Simulation summary

In₂O₃ in the amorphous state, In atom (neighbours O at 2.12, 2.12, 2.14, 2.17, 2.27 and 2.33 Å; nearest metal In at 3.10 Å), defect-free, quenched sample 5 / HSE06 ΔSCF on r2SCAN geometries (remark: not checked against measurements; a learned potential made the glass) / XPS chemical shift ΔEb of the In 3d level relative to its mean in the defect-free film: -0.11 eV